Computed values

the second transition state in the aqueous cleavage of the Ti-O bond of TiF3-OSi(OH)3 (a cluster model of a silicate of Ti) by F⁻, 3 further explicit waters, etchant at 1 mol/L, a path on which the metal first binds the new group; at this point: Ti-O breaks
functional: ωB97M-V/SMD//B3LYP-D4
remark: the vibrations don't confirm a saddle
intrinsic atomic orbital charge on the central Ti: 1.63 e
intrinsic atomic orbital charge on the leaving O: -0.94 e